First-principles data

compound  space group  system  functional  result
WSSe  No. 164  +3% shear strain between [1-100] and [11-20]  PBE+D3(BJ)  lowest optical phonon frequency at Γ (imaginary shown as negative) 27.12 cm-1; direction-averaged optical dielectric constant 12.42; mean long-wavelength refractive index 3.524
InNa2AgO2  I4mm  -  DFT (PBE)  lowest optical phonon frequency at Γ (imaginary shown as negative) 36.97 cm-1
ScTaCl8  No. 3  +2% biaxial strain in the (001) plane, other dimensions held  PBE+D3(BJ)  lowest optical phonon frequency at Γ (imaginary shown as negative) 38.30 cm-1; direction-averaged optical dielectric constant 3.383
LiAgS  No. 216  -  DFT (PBEsol)  lowest optical phonon frequency at Γ (imaginary shown as negative) 150.9 cm-1
FeCo2Ni  No. 25  -  MACE-MPA-0 (machine-learned potential)  lowest optical phonon frequency at Γ (imaginary shown as negative) 102.3 cm-1
Sn2GeS3  No. 164  -  PET-OMat-S (machine-learned potential)  lowest optical phonon frequency at Γ (imaginary shown as negative) -89.31 cm-1
MoTaW2  No. 123  -  SevenNet-0 (machine-learned potential)  lowest optical phonon frequency at Γ (imaginary shown as negative) 68.11 cm-1
Pb3ZrHf2O9  No. 164  -  MACE-MPA-0 (machine-learned potential)  lowest optical phonon frequency at Γ (imaginary shown as negative) -126.2 cm-1